Calculated properties

| Compound | System | Method | Remark | log10(reaction probability per collision from the gas) at 300 °C, site blocking by the layer ignored |
|---|---|---|---|---|
| reaction MoCp(CO)2(NO)* → MoCp(CO)(NO)* + CO* on Mo(110) precovered with 1.1 (Cp) per nm² | in-plane cell area 1.75 nm² | harmonic transition-state theory on r²SCAN+rVV10//rev-vdW-DF2 | the same calculation in rev-vdW-DF2 missed its lab check on clean surfaces' barriers; the barrier may be too high, as the path starts above the reactants' lowest state; may be too fast, as any rise to the separated fragments isn't counted | 0.0 |
| reaction Ru(cymene)(chd)* → Ru(chd)* + cymene* on Ru(0001) precovered with 0.6 cymene per nm² | 1.59 nm² cell, chd: 1,3-cyclohexadiene, cymene: p-cymene | harmonic transition-state theory on RPBE//rev-vdW-DF2 | the barrier may be too high, as the path starts above the reactants' lowest state; any barrier to entering the layer is left out; may be too fast, as any rise to the separated fragments isn't counted | -25.9 |
| dissociation of adsorbed CH₃CH₂OH into adsorbed CH₃CHOH and H on Cl-precovered Rh(111) (6.0 Cl atoms per nm²) | in-plane cell area 1.01 nm² | harmonic transition-state theory on RPBE//rev-vdW-DF2 | any barrier to entering the layer is left out | -13.8 |